Simulation summary

ZnGaInO4 in P2/m, W substituting for In neighboring a vacancy on the In sublattice, Ga and Zn ordered in rows, charge +1, spin 1/2, on the In site with 6 O at a mean 2.19 Å and the In site with 6 O at a mean 2.19 Å, about C1 symmetry, nucleus: Zn with 5 O at 1.97 to 2.20 Å, 2.02 Å from the atom with the most spin; PBEsol on HSE06 geometries (remark: the isotropic part lacks core polarization); isotropic ⁶⁷Zn hyperfine coupling a -24.7 MHz; axial ⁶⁷Zn hyperfine coupling b (A∥ = a + 2b) 6.19 MHz
zincite (ZnO), N substituting for O neighboring the Zn self-interstitial, charge +2, spin 1/2, about C1 symmetry, nucleus: Zn with 3 O at 1.95 to 1.97 Å and 1 N at 2.09 Å, 2.09 Å from the atom with the most spin; DD-PBE0 on HSE06 geometries (remark: the isotropic part lacks core polarization); isotropic ⁶⁷Zn hyperfine coupling a -12.5 MHz; axial ⁶⁷Zn hyperfine coupling b (A∥ = a + 2b) 6.25 MHz